Simulation summary

ilmenite-type zinc metasilicate was studied in rigid-ion Morse (force field), where its C44 equals 64.14 GPa and its ν (Hill average) equals 0.321.
Within PET-OMat-S+D3(BJ) (machine-learned potential), HfZrSn3S5Se5 [P3m1] is found to have an enthalpy of formation of -0.89 eV atom⁻¹.
Within PBEsol, a neutral Si interstitial in triclinic CoNiSi4 [P-1, no. 2] (supercell of 36 atoms) is found to have a density of states N(E) averaged over approximately EF ± 0.4 eV of 0.200 states/eV per atom.
The (010) surface of BaScGa8 [C2/m] (9.2 Å film) was studied in rev-vdW-DF2, where its density of states N(E) averaged over approximately EF ± 0.2 eV equals 0.337 states/eV per atom.
Within HSE06@PBE, orthorhombic CsPt3RbS4(110) surface [Fmm2, no. 42] (5.5 Å slab) (remark: doubtful: the step to a band edge, which was taken from another method's bands, may not hold here) is found to have a theoretical lowest direct bandgap of 1.226 eV.
orthorhombic ordered TiNiSn0.5Si0.5 [Pmn21, no. 31] was studied in r²SCAN, where its theoretical energy gap equals 0.00 eV.
Within PET-OMat-S (machine-learned potential), orthorhombic C3MoSi2(010) surface [Imm2, no. 44] (4.8 Å slab) is found to have an E_surf of 1.66 J/m^2.
Within PBEsol, hexagonal AgS3Ti3(0001) surface [P63/mmc, no. 194] (4.5 Å slab) (remark: doubtful: it includes the strain energy of another functional's geometry) is found to have an E_surf of 0.85 J/m^2.
cubic titanium disulfide(001) surface (4.9 Å slab) was studied in PBE, where its CBM depth below vacuum equals 5.28 eV.
Within r²SCAN, the (11-20) surface of LaAgO2 [P63/mmc] (9.6 Å film) is found to have an ionization potential of 4.22 eV.
When Nb (Im-3m) is measured, the mean surface energy is 2.1 J/m² (high temperature, near melting point). body-centered cubic niobium(110) surface (9.4 Å slab) was studied in revPBE (remark: doubtful: it includes the strain energy of another functional's geometry), where its E_surf equals 1.98 J/m^2.
A slab cut parallel to the (100) plane of HfO2 (hafnium oxide) (with a thickness of about 7 Å) was studied in PBEsol, where its CBM depth below vacuum equals 2.03 eV.
Within LDA, an atomically thin sheet of rhombohedral Cl6GaTi [R3, no. 146] (1-layer) is found to have a highest spin magnetic moment among all atomic sites of 0.603 μB.
Within PBEsol+D3, beta-gallium oxide(100) surface [C2/m, no. 12] (17.9 Å slab) (remark: doubtful: it includes the strain energy of another functional's geometry) is found to have an E_surf of 0.85 J/m^2.
The (110) surface plane of cubic CaB6 (calcium hexaboride) [Pm-3m, no. 221] (14.7 Å slab) was studied in rSCAN (remark: doubtful: it includes the strain energy of another functional's geometry), where its E_surf equals 3.14 J/m^2.
A neutral missing In atom in hexagonal Ga2InP3 [P63mc, no. 186] (supercell size: 36 atoms, reference: pure elements) was studied in r²SCAN, where its ΔEf equals 3.90 eV.
tetragonal ordered Sc0.6In0.2Al0.2N(110) surface [I4mm, no. 107] (8.8 Å slab) was studied in RPBE (remark: doubtful: it includes the strain energy of another functional's geometry), where its E_surf equals 0.66 J/m^2.
Within LDA, monoclinic ordered NiGe0.5Si0.5(100) surface [P21, no. 4] (4.6 Å slab) (remark: doubtful: it includes the strain energy of another functional's geometry) is found to have an E_surf of 1.03 J/m^2.
An atomically thin sheet of ordered NbS0.5Te0.5Se was studied in WC, where its vacuum work function equals 5.41 eV.
tetragonal Co2Si2Zr(100) surface [I4/mmm, no. 139] (9.3 Å slab) was studied in PET-OMat-S (machine-learned potential), where its E_surf equals 2.43 J/m^2.
Within r²SCAN, Hf3CN2 [I4/mmm] is found to have a density of states N(E) averaged over approximately EF ± 0.2 eV of 0.229 states/eV per atom.
Within r2SCAN+SOC, a neutral missing Ta atom (14-fold site) in monoclinic Ta3V [P2/m, no. 10] (biaxial ε∥ = -0.8% in (001) ({211} in cubic indices), 32 atoms/cell, Ta-rich chemical potentials) (remark: doubtful: it includes the strain energy of another functional's geometry) is found to have a ΔEf of 2.36 eV.
Sc2CO [P-6m2] was studied in PBEsol, where its length of lattice vector a equals 3.764 angstrom, its lattice parameter c equals 4.462 angstrom, its ρ_calc equals 3.577 g/cc, its mean nearest-neighbour distance equals 2.173 angstrom and its minimum interatomic distance equals 2.173 angstrom.
Within PBEsol, Pt on the Ni site in cubic MgNi [Pm-3m, no. 221] (1-in-16 replacement) is found to have a length of lattice vector a of 3.019 angstrom, a ⟨dNN⟩ (dopant site, 8-fold coordination) of 2.649 angstrom and a change in average atomic volume of 0.988 %.
Within r²SCAN, tetragonal CN2Nb2V [I4/mmm, no. 139] is found to have a length of lattice vector a of 3.061 angstrom, a lattice parameter c of 13.33 angstrom, a ρ_calc of 7.361 g/cc, a mean nearest-neighbour distance of 2.097 angstrom and a minimum interatomic distance of 2.023 angstrom.
Within HSEsol, monoclinic AgF4H2Na(010) surface [C2/m, no. 12] (3.5 Å slab) is found to have a theoretical lowest direct bandgap of 5.040 eV.
Within r2SCAN+rVV10, the (001) surface of Al2Ge2O7 [C2/c] (9.1 Å film) is found to have a CBM depth below vacuum of 4.32 eV.
Co substituting for Ru in Ru [Fm-3m] (1 in 27) was studied in PBEsol, where its length of lattice vector a equals 3.757 angstrom, its ⟨dNN⟩ (dopant site, 12-fold coordination) equals 2.645 angstrom and its change in average atomic volume equals -0.822 %.
The (110) surface of MgGeP2 [I-42d] (8.2 Å film) was studied in r²SCAN, where its E_surf equals 0.82 J/m^2.
Measurements on SiC (P63mc) find a band gap of 3.2 eV (4H, indirect). 4H-SiC [P63mc] was studied in HSEsol, where its theoretical energy gap equals 3.10 eV.
orthorhombic As2Ga2InP(100) surface [Imm2, no. 44] (8.1 Å slab) was studied in WC, where its theoretical energy gap equals 1.15 eV.
Within rSCAN, a neutral missing Ge atom (site 8 of 8) in monoclinic ordered Sn0.125Si0.375Ge0.5 [Cm, no. 8] (supercell of 48 atoms) is found to have a net spin magnetisation per cell of 0.011 μB and a highest spin magnetic moment among all atomic sites of 0.001 μB.